First-principles data

Compound	Symmetry	Method	Result
Sr8As5H	I-4	r²SCAN+rVV10 shifted to the HSE06 gap	refractive index at long wavelengths 2.71; electronic permittivity 7.33; refractive index at 589 nm 3.27; birefringence at long wavelengths 0.066; birefringence at 589 nm 0.138; onset of direct absorption at 1 per μm 2.22 eV
LiCuFeO$_4$	Imma, #74	r²SCAN+U shifted to the HSE06 gap	refractive index at long wavelengths 2.45; electronic permittivity 5.99; refractive index at 589 nm 2.71; birefringence at long wavelengths 0.692; birefringence at 589 nm 0.819; onset of direct absorption at 1 per μm 2.50 eV
KCdCrCl$_6$	P$\bar{3}$1c, #163	r²SCAN+U+rVV10 shifted to the HSE06 gap	refractive index at long wavelengths 1.76; electronic permittivity 3.09; refractive index at 589 nm 1.79; birefringence at long wavelengths 0.030; birefringence at 589 nm 0.034; Abbe number 29
YbCoGaO$_4$	R3m, #160	r²SCAN+U shifted to the HSE06 gap	refractive index at long wavelengths 1.92; electronic permittivity 3.70; refractive index at 589 nm 1.98; birefringence at long wavelengths 0.024; birefringence at 589 nm 0.049; Abbe number 18
Ba$_2$CrO$_4$	Pnma, #62	r²SCAN+U shifted to the HSE06 gap	refractive index at long wavelengths 1.94; electronic permittivity 3.78; refractive index at 589 nm 1.99; birefringence at long wavelengths 0.078; birefringence at 589 nm 0.087; Abbe number 26
Ba$_2$LuInSe$_5$	Cmc2$_1$, #36	r²SCAN+rVV10 shifted to the HSE06 gap	refractive index at long wavelengths 2.47; electronic permittivity 6.11; refractive index at 589 nm 2.71; birefringence at long wavelengths 0.063; birefringence at 589 nm 0.057; onset of direct absorption at 1 per μm 2.20 eV
C18H9BBrF2N3	P-1	r²SCAN+rVV10 shifted to the HSE06 gap	refractive index at long wavelengths 2.08; electronic permittivity 4.31; refractive index at 589 nm 2.82; birefringence at long wavelengths 0.919; birefringence at 589 nm 2.403; onset of direct absorption at 1 per μm 2.22 eV
NaCu$_2$NpCl$_8$	P$\bar{1}$, #2	r²SCAN+rVV10 shifted to the HSE06 gap	refractive index at long wavelengths 2.12; electronic permittivity 4.48; refractive index at 589 nm 1.84; birefringence at long wavelengths 0.487; birefringence at 589 nm 0.166; onset of direct absorption at 1 per μm 1.01 eV
Cs$_4$AuI$_2$Cl	P2/m, #10	r²SCAN+rVV10 shifted to the HSE06 gap	refractive index at long wavelengths 1.79; electronic permittivity 3.19; refractive index at 589 nm 1.85; birefringence at long wavelengths 0.005; birefringence at 589 nm 0.008; Abbe number 17
LiBaCuF$_6$	P312, #149	r²SCAN shifted to the HSE06 gap	refractive index at long wavelengths 1.55; electronic permittivity 2.39; refractive index at 589 nm 1.57; birefringence at long wavelengths 0.007; birefringence at 589 nm 0.007; Abbe number 27
KUOS$_2$	P2$_1$/m, #11	r²SCAN+rVV10 shifted to the HSE06 gap	refractive index at long wavelengths 2.06; electronic permittivity 4.23; refractive index at 589 nm 2.13; birefringence at long wavelengths 0.245; birefringence at 589 nm 0.292; Abbe number 20
KYGe2O6	C2/c	r²SCAN shifted to the HSE06 gap	refractive index at long wavelengths 1.72; electronic permittivity 2.96; refractive index at 589 nm 1.74; birefringence at long wavelengths 0.036; birefringence at 589 nm 0.038; Abbe number 52
Na$_3$LiZr$_2$S$_6$	C2/m, #12	r²SCAN shifted to the HSE06 gap	refractive index at long wavelengths 2.43; electronic permittivity 5.92; refractive index at 589 nm 2.65; birefringence at long wavelengths 0.171; birefringence at 589 nm 0.257; onset of direct absorption at 1 per μm 3.09 eV
Li$_3$Y$_2$NpSe$_6$	C2/m, #12	r²SCAN shifted to the HSE06 gap	refractive index at long wavelengths 2.46; electronic permittivity 6.07; refractive index at 589 nm 2.77; birefringence at long wavelengths 0.193; birefringence at 589 nm 0.455; onset of direct absorption at 1 per μm 2.15 eV
Fe₄MgNiO₈	R3m, rhombohedral	r²SCAN+U shifted to the HSE06 gap	refractive index at long wavelengths 2.12; electronic permittivity 4.50; refractive index at 589 nm 2.21; birefringence at long wavelengths 0.055; birefringence at 589 nm 0.071; Abbe number 16
LiTlZrCl6	P-31c	r²SCAN+rVV10 shifted to the HSE06 gap	refractive index at long wavelengths 1.87; electronic permittivity 3.51; refractive index at 589 nm 1.93; birefringence at long wavelengths 0.027; birefringence at 589 nm 0.035; Abbe number 20